Computed values

B₃N₂As (I-4m2), (100) slab, 7.1 Å film; LAK (remark: doubtful: it includes the strain energy of another functional's geometry); specific surface energy: 0.46 J m⁻²
Heusler ScPd₂Pb, (110) slab, 7.0 Å film; MACE-MPA-0 (machine-learned potential); specific surface energy: 0.78 J m⁻²
CaTiN2 (Pmmn), (100) surface, 7.2 Å film; optB88-vdW (remark: doubtful: it includes the strain energy of another functional's geometry); specific surface energy: 1.41 J m⁻²
Sc₂SbSe (Pnma), (001) slab, 6.7 Å film; r2SCAN+SOC (remark: doubtful: it includes the strain energy of another functional's geometry); specific surface energy: 1.33 J m⁻²
Sc2BiSe (R-3m), (10-10) surface, 5.7 Å film; r2SCAN+D3(BJ) (remark: doubtful: it includes the strain energy of another functional's geometry); specific surface energy: 1.20 J m⁻²
K2VCl3F (Immm), (010) surface, 4.9 Å film; HSE06 hybrid DFT (remark: not the ground state); specific surface energy: 0.22 J m⁻²
ordered Sr₀.₈Ca₀.₂Te (I4/mmm), (110) slab, 13.1 Å film; HSE06 hybrid DFT; specific surface energy: 0.29 J m⁻²
palladium thallium chloride PdTl₂Cl₆ (Fm-3m), (111) slab, 11.2 Å film; HSE03 (remark: doubtful: it includes the strain energy of another functional's geometry); specific surface energy: 0.05 J m⁻²
ZnSnAsSb (Cc), (010) surface, 12.9 Å film; r2SCAN+SOC (remark: doubtful: it includes the strain energy of another functional's geometry); specific surface energy: 0.57 J m⁻²
LaSnSe (P4/nmm), (100) surface, 12.5 Å film; DFT (PBEsol); specific surface energy: 0.95 J m⁻²
magnesium lanthanum palladium germanide MgLaPd₂Ge₂ (P-3m1), (10-10) slab, 3.7 Å film; r2SCAN+SOC; specific surface energy: 1.39 J m⁻²
Sr2CoPtO6 (I4/m), (100) surface, 7.9 Å film; DFT (PBEsol); specific surface energy: 1.05 J m⁻²
magnesium hafnium nitride MgHfN₂ (R-3m), (10-10) slab, 3.7 Å film; DFT (PBEsol); specific surface energy: 2.22 J m⁻²
ZrRh₅Al₄ intermetallic (P4/mmm), (101) slab, 8.7 Å film; DFT-LDA (remark: doubtful: it includes the strain energy of another functional's geometry); specific surface energy: 2.76 J m⁻²
Sr₂Cu₂ZnO₂S₂ (I4/mmm), (100) slab, 7.9 Å film; vdW-DF-cx; specific surface energy: 1.14 J m⁻²
tantalum molybdenum silicide TaMoSi (Ima2), (010) slab, 12.0 Å film; r2SCAN meta-GGA; specific surface energy: 3.11 J m⁻²